First-principles data

When TmNi4Au (No. 216) is calculated with DFT (r2SCAN), the electric field gradient V<sub>zz</sub> at Tm is 0.00 ×10²¹ V/m², the electric field gradient V<sub>zz</sub> at Ni is 0.28 ×10²¹ V/m², the EFG asymmetry parameter η at the Ni site is 0.00, the Ni NQCC (absolute value) is 1.08 MHz, the highest-frequency Ni NQR line is 0.539 MHz and the electric field gradient V<sub>zz</sub> at Au is 0.00 ×10²¹ V/m².
We ran r2SCAN+rVV10 on C<sub>18</sub>H<sub>18</sub>N<sub>4</sub>O<sub>10</sub>S<sub>2</sub> (P-1) and found that its electric field gradient V<sub>zz</sub> at S is 0.47 ×10²¹ V/m², its EFG asymmetry parameter η at the S site is 0.67, its S NQCC (absolute value) is 0.789 MHz and its highest-frequency S NQR line is 0.423 MHz.
When Li<sub>2</sub>SrNpF<sub>8</sub> (C2) is calculated with r2SCAN+U, the electric field gradient V<sub>zz</sub> at Sr is -3.64 ×10²¹ V/m², the EFG asymmetry parameter η at the Sr site is 0.25, the Sr NQCC (absolute value) is 26.9 MHz and the highest-frequency Sr NQR line is 4.46 MHz.
When SrLaMgTaO<sub>6</sub> (Pc) is calculated with DFT (r2SCAN), the electric field gradient V<sub>zz</sub> at Sr is -4.47 ×10²¹ V/m², the EFG asymmetry parameter η at the Sr site is 0.48, the Sr NQCC (absolute value) is 33.0 MHz, the highest-frequency Sr NQR line is 5.39 MHz, the electric field gradient V<sub>zz</sub> at La is -10.4 ×10²¹ V/m² and the EFG asymmetry parameter η at the La site is 0.39.
We ran DFT (r2SCAN) on V<sub>6</sub>Mn<sub>2</sub>Al (C2/m) and found that its electric field gradient V<sub>zz</sub> at Mn is -2.85 ×10²¹ V/m², its EFG asymmetry parameter η at the Mn site is 0.66, its Mn NQCC (absolute value) is 22.7 MHz, its highest-frequency Mn NQR line is 6.36 MHz, its electric field gradient V<sub>zz</sub> at Al is 1.20 ×10²¹ V/m² and its EFG asymmetry parameter η at the Al site is 0.83.
When Sc<sub>4</sub>CO<sub>2</sub>N (I4/mmm) is calculated with DFT (r2SCAN), the electric field gradient V<sub>zz</sub> at N is 0.75 ×10²¹ V/m², the EFG asymmetry parameter η at the N site is 0.00, the N NQCC (absolute value) is 0.371 MHz and the highest-frequency N NQR line is 0.278 MHz.
When C<sub>10</sub>H<sub>4</sub>F<sub>2</sub>I<sub>2</sub>N<sub>2</sub> (C2/c) is calculated with r2SCAN+rVV10, the electric field gradient V<sub>zz</sub> at N is -8.15 ×10²¹ V/m², the EFG asymmetry parameter η at the N site is 0.07, the N NQCC (absolute value) is 4.03 MHz, the highest-frequency N NQR line is 3.09 MHz, the electric field gradient V<sub>zz</sub> at I is 119 ×10²¹ V/m² and the EFG asymmetry parameter η at the I site is 0.14.
When Sc<sub>4</sub>RuIr (P4/mmm) is calculated with DFT (r2SCAN), the electric field gradient V<sub>zz</sub> at Ru is 10.8 ×10²¹ V/m², the EFG asymmetry parameter η at the Ru site is 0.00, the Ru NQCC (absolute value) is 120 MHz and the highest-frequency Ru NQR line is 35.9 MHz.
We ran DFT (r2SCAN) on Ca<sub>3</sub>ZnGa<sub>3</sub>Ge<sub>2</sub> (P-62m) and found that its electric field gradient V<sub>zz</sub> at Ca is 1.46 ×10²¹ V/m², its EFG asymmetry parameter η at the Ca site is 0.69, its Ca NQCC (absolute value) is 1.44 MHz, its highest-frequency Ca NQR line is 0.293 MHz, its electric field gradient V<sub>zz</sub> at Zn is -0.62 ×10²¹ V/m² and its EFG asymmetry parameter η at the Zn site is 0.00.
When LiGd(CO3)2 (C2/c) is calculated with DFT (r2SCAN), the electric field gradient V<sub>zz</sub> at Li is -0.139 ×10²¹ V/m², the EFG asymmetry parameter η at the Li site is 0.34, the Li NQCC (absolute value) is 0.135 MHz, the highest-frequency Li NQR line is 0.069 MHz, the electric field gradient V<sub>zz</sub> at Gd is 7.65 ×10²¹ V/m² and the EFG asymmetry parameter η at the Gd site is 0.90.
We ran r2SCAN+rVV10 on Ra<sub>2</sub>PoSe<sub>2</sub> (I4/mmm) and found that its electric field gradient V<sub>zz</sub> at Ra is 16.1 ×10²¹ V/m², its EFG asymmetry parameter η at the Ra site is 0.00, its electric field gradient V<sub>zz</sub> at Po is 225 ×10²¹ V/m², its EFG asymmetry parameter η at the Po site is 0.00, its electric field gradient V<sub>zz</sub> at Se is 22.4 ×10²¹ V/m² and its EFG asymmetry parameter η at the Se site is 0.00.
We ran DFT (r2SCAN) on ordered Hf<sub>0.75</sub>Zr<sub>0.25</sub>N (P6<sub>3</sub>/mmc) and found that its electric field gradient V<sub>zz</sub> at Zr is 1.65 ×10²¹ V/m², its EFG asymmetry parameter η at the Zr site is 0.00, its Zr NQCC (absolute value) is 7.03 MHz and its highest-frequency Zr NQR line is 2.11 MHz.